Computed values

When TmNi2RuBe2 (space group Cmmm) is calculated with LDA (remark: 4f moments left out), the magnetic moment is 0.00 μB per atom.
We ran r²SCAN on the a-HfO2–Al3Tl interface (remark: a learned potential made the glass; this method failed a lab check: effective work function on HfO₂) and found that its effective work function is 3.34 eV.
When InHfTe (space group P4/nmm) is calculated with r²SCAN, the formation energy is -0.52 eV per atom.
We ran r²SCAN+rVV10 on V2O5(001) [P2_1/m]/MgCl2(0001) [P-3m1] and found that its work of separation is 0.151 J/m², its shortest distance across is 3.13 Å and its interface dipole is 0.0138 eV.
We ran r²SCAN+rVV10 on PbClF(001) [P4/nmm]/BaS(100) [Fm-3m] and found that its work of separation is 0.356 J/m², its shortest distance across is 2.71 Å and its interface dipole is 1.42 eV.
We ran r²SCAN+rVV10 with HSE06 band edges on the GeO2(100) [P4_2/mnm]/AlAs(100) [F-43m] heterointerface, lattice match 2 and found that its valence offset (film less substrate) is -3.01 eV and its conduction offset (film less substrate) is -1.24 eV.
When the NaF(100) [Fm-3m]/K2S3(010) [Cmc2_1] heterointerface is calculated with r²SCAN+rVV10 with HSE06 band edges, the valence offset (film less substrate) is -4.25 eV and the conduction offset (film less substrate) is 2.22 eV.
When TaN(100) [Fm-3m]/CaO2(001) [I4/mmm] is calculated with r²SCAN+rVV10 (remark: this method failed a lab check: work of separation), the work of separation is 5.22 J/m².